Simulation summary

Calculations on tetragonal sodium copper oxide NaCuO (I4/mmm, No. 139) with DFT (r2SCAN) yield an in-plane (ab) electron effective mass of 0.54 m₀ and an electron effective mass along [001] of 2.3 m₀.
With r²SCAN+rVV10, we obtain for monoclinic rubidium magnesium palladium chloride RbMgPdCl6 (C2, No. 5) an electron effective mass along the b axis of 5.8 m₀, an effective electron mass at 3° to the [101] direction of 7.1 m₀ and an effective electron mass at 10° to the [10−1] direction of 40 m₀.
Calculations on Li2PaCl6 (P42/mnm) with DFT (r2SCAN) yield an in-plane (ab) electron effective mass of 11 m₀.
Calculations on Lu(IO3)3 (P21/c) with DFT (r2SCAN) yield an electron effective mass m* along a direction tilted 6° from the reciprocal axis a* of 2.3 m₀, an electron effective mass along the b axis of 3.2 m₀ and an electron mass 6° off the c-axis of 5.0 m₀.
With r²SCAN+rVV10, we obtain for trigonal In2SeS2 (P-3m1, No. 164) an in-plane (ab) electron effective mass of 0.23 m₀ and an electron effective mass along [001] of 0.38 m₀.
Calculations on C7H8O5 (C2/c) with r²SCAN+rVV10 yield an electron effective mass along [100] of 2.6 m₀ and an effective mass of electrons along the ab-plane normal of 9.2 m₀.
Calculations on orthorhombic strontium scandium gallium oxide Sr2ScGaO5 (Cmc21, No. 36) with DFT (r2SCAN) yield an electron effective mass along [100] of 0.35 m₀, an electron effective mass along the b axis of 0.51 m₀ and an electron effective mass along [001] of 0.53 m₀.
With r²SCAN+rVV10, we obtain for triclinic C22H8F8I4 (P-1, No. 2) an effective electron mass at 7° to the [11−1] direction of 0.48 m₀, an effective electron mass at 9° to the [101] direction of 5.8 m₀ and an effective electron mass at 14° to the [1−10] direction of 7.1 m₀.
Calculations on monoclinic Yb2Si5N8 (Cc, No. 9) with DFT (r2SCAN) yield an effective mass of electrons in the [10−1] direction of 0.62 m₀, an electron effective mass along the b axis of 0.67 m₀ and an effective electron mass at 24° to the [101] direction of 0.70 m₀.
Calculations on Ra2Cd(PO4)(P2O7) (Imm2) with DFT (r2SCAN) yield an electron effective mass along [001] of 24 m₀.
With r²SCAN+rVV10, we obtain for C20H16F8I4O4 (P-1) an effective electron mass at 7° to the b* axis of 3.0 m₀, an electron mass 13° off the c-axis of 3.8 m₀ and a m_e* at 25° from a of 36 m₀.
Calculations on orthorhombic barium magnesium bismuth arsenide Ba2MgBiAs (Cmc21, No. 36) with r²SCAN+rVV10 yield an electron effective mass along [001] of 0.19 m₀, an electron effective mass along [100] of 0.23 m₀ and an electron effective mass along the b axis of 0.26 m₀.